Computed values

At the the Boltzmann equation for a metal (on r²SCAN's electron-phonon coupling, with PBEsol's spin-orbit correction) level, YAgSb2 (P4/nmm) shows a mean free path of electrons at 300 K in r2SCAN, with any correction for spin-orbit coupling of 9.8 nm, a phonon-limited resistivity at 300 K in r2SCAN, with any correction for spin-orbit coupling of 28.79 μΩ cm, a resistivity at 300 K of a square wire 8 nm wide in r2SCAN, with any correction for spin-orbit coupling of 47.9 μΩ cm, a Drude lifetime of the electrons at 300 K in r2SCAN, with any correction for spin-orbit coupling of 10.6 fs, a ratio of the highest to the lowest resistivity by direction of 6.32 and a phonon-limited resistivity at 300 K along the best direction of 20.71 μΩ cm.

According to phonons alone in r²SCAN, at 300 K, YSc2O4 (Cmcm) has a mean free path of electrons at 300 K in r2SCAN, with any correction for spin-orbit coupling of 5.7 nm and a phonon-limited resistivity at 300 K of 56.85 μΩ cm.